Computed values

hydroxylated α-cristobalite SiO₂(101) (single silanols, 4.9 OH/nm²), band of the rock of CH3 bonded to Si (the 3rd highest in wavenumber of 3 such; one mode per cell) at the reacting site before the step O-SiMe3* + [AlMe2(OiPr)]2 → O-Al2Me3(OiPr)2* + SiMe4 (earlier: SiMe3(NMe2) binds at O-H and loses NMe2 as HNMe2), in-plane cell area of 1.6 nm² by r²SCAN+rVV10 (remark: not checked against measurements; less sure, as it couples to atoms that were held) => IR intensity per cell with the field normal to the surface 0.0 km/mol
amorphous InGaZnO4 with 6.9 OH per nm², band of the Ga-O stretch of O bonded to Ga, In and Zn (mixed with the Zn-O stretch of O bonded to two Ga and two Zn; one mode per cell) at the reacting site before the step O-H* + O-ZnEt* → (O)2Zn* + C2H6 (earlier: ZnEt2 binds at O-H and loses Et as C2H6), 1.2 nm² cell by PBEsol (remark: not checked against measurements; one small patch, and a learned potential made the glass; less sure, as it couples to atoms that were held; rough, from few k-points) => sum of the two in-plane components of the infrared intensity per cell 510 km/mol
a-Si₃N₄ with 4.3 NH₂ sites/nm² and 4.3 NH sites/nm², band of the bend of NH bonded to Hf and Si (mixed with the Si-N stretch of NH bonded to Hf and Si; Hf-N stretch of NH bonded to Hf and Si; one mode per cell) at the reacting site after the step N-H* + HfCl4 → N-HfCl3* + HCl, in-plane cell area of 1.2 nm² by rev-vdW-DF2 (remark: not checked against measurements; one small patch, and a learned potential made the glass; the product may have lower forms) => IR intensity per cell with the field normal to the surface 140 km/mol
otherwise H-covered Si(001)-2×1, band of the Ge-B stretch of BH2 bonded to Ge and Si (mixed with the wag of BH2 bonded to Ge and Si; bend of SiH bonded to B and two Si; the higher in wavenumber of 2 such; one mode per cell) at the reacting site after the step BH3(g) → BH2* + H* (at the two atoms of one dimer (bare Si and bare Ge)), 2.4 nm² cell by PBEsol (remark: not checked against measurements; other bonds also changed, which the equation doesn't show; the product may have lower forms) => IR intensity per cell with the field normal to the surface 0.7 km/mol
ruthenium(0001) carrying a quarter monolayer of oxygen in hcp hollows, (2×2), band of the antisymmetric deformation of CH3 bonded to In (mixed with the antisymmetric deformation of CH3 bonded to Ru; 4 modes per cell) at the reacting site after the step InMe3 → InMe2* + Me*, in-plane cell area of 1.0 nm² by r²SCAN+rVV10 (remark: not checked against measurements; the product may have lower forms) => IR intensity per cell with the field normal to the surface 1.1 km/mol
HfO₂(1̄11) (monoclinic, hydroxylated, terminal OH 2.3/nm², bridging OH 2.3/nm²), band of the bend of OH bonded to two Hf (the 2nd highest in wavenumber of 4 such; one mode per cell) at the reacting site after the step O-H* + O-Hf(OH)3* → (O)2Hf(OH)2* + H2O (earlier: HfCl4 binds at O-H and loses Cl as HCl, then H2O replaces the grafted group's Cl with OH, releasing HCl (three times)), in-plane cell area of 1.3 nm² by r²SCAN+rVV10 (remark: not checked against measurements; the product may have lower forms) => IR intensity per cell with the field normal to the surface 26 km/mol